compound, case, theory, remark, free-surface segregation energy from a substitutional site in bulk Mo (negative if bound) (solute at its most stable site on either fracture surface) [eV]
sigma-9 (114)[1-10] symmetric tilt grain boundary in bcc Mo containing Ga, one solute atom per 0.84 nm², r2SCAN meta-GGA, not checked against measurements, -1.92